{"compound": "YAG (Y3Al5O12)", "space_group": "Ia-3d", "method": "G0W0 with spin-orbit coupling", "calculated band gap [eV]": 7.41, "experiment": "optical gap 6.2 eV (garnet, approximate, ultraviolet absorption)"}